Simulation summary

We ran RPA@r²SCAN on B4As3P (P-43m) and found that its enthalpy of mixing ΔH_mix from the F-43m end members BP and BAs is 16.11 meV atom⁻¹.
We ran GW (G0W0@r²SCAN) on a neutral V_{O} center (site 1 of 2) in SrW2O6 (C2/m) (27-atom simulation cell) and found that its calculated largest gap near E_F is 1.960 eV and its calculated HOMO-LUMO energy gap ΔE_HL is 1.960 eV.